First-principles data

A (10$\bar{1}$0)-oriented surface of hexagonal ytterbium gold antimonide YbAuSb (No. 186) (4.0 Å slab) was studied in SCAN+rVV10 (remark: 4f levels left out), where its calculated band gap equals 0.00 eV. tetragonal intermetallic La$_{2}$Ni$_{2}$Ga (No. 127) was studied in r2SCAN+rVV10, where its calculated band gap equals 0.00 eV.